Simulation summary

Sn adatom defect in free-standing monolayer MoS2 (2H phase) | rev-vdW-DF2 (remark: not checked against measurements) | binding energy of the free neutral atom to the sheet (positive if bound): 1.22 eV
Pd adatom defect in free-standing monolayer MoTe2 (2H phase) | DFT-HSE06 (remark: not checked against measurements) | binding energy of the free neutral atom to the sheet (positive if bound): 1.94 eV
Y adatom defect in free-standing monolayer WS2 (2H phase) | DFT-HSE06 (remark: the same atoms are lower as another defect; not checked against measurements) | binding energy of the free neutral atom to the sheet (positive if bound): 1.35 eV
an adatom of Cu on free-standing monolayer InSe | r2SCAN+rVV10 (remark: the same atoms are lower as another defect; not checked against measurements) | binding energy of the free neutral atom to the sheet (positive if bound): 1.85 eV